Calculated properties

O on Se's site in MgZnSe2 in P-4m2 (an ordered alloy) was studied in DD-RSH-CAM, where its distance from the O atom to its nearest neighbour, Se (charge +2) equals 1.80 Å, its displacement of the O atom from the lattice site (charge +2) equals 1.23 Å, its distance from the O atom to its nearest neighbour, Mg (charge 0) equals 2.02 Å and its displacement of the O atom from the lattice site (charge 0) equals 0.04 Å.